Compound & Symmetry & Theory & Remark & net spin moment [μ_B/atom] \\
\hline
HfNCl & P4/nmm, tetragonal & r2SCAN+rVV10 & - & 0.0 \\
AcAlI & P-3m1 & r2SCAN+rVV10 & the magnetic order is undecided & 0.1 \\